DFT results

DD-PBE0 predicts that N on O's site in amorphous InGaZnO4 of low density (4.75 g/cm³) (at an O site originally bonded to Ga at 1.83 Å, In at 2.10 Å, In at 2.21 Å) (remark: a learned potential made the glass; not checked against measurements, and a related check on crystals missed; one site in one model) has a trap depth E_c − E_t (-1/+1) of 1.80 eV and a trap level E_t − E_v (-1/+1) of 2.32 eV.